Calculated properties

Within GGA-PBEsol, Ag2PbTe3 in Cc is found to have a ⟨d⟩ from the Pb site to its 4 NNs of 2.934 Å. PbSc2ZrO6 in P21/c was studied in GGA-PBEsol, where its ⟨d⟩ from the Pb site to its 4 NNs equals 2.474 Å.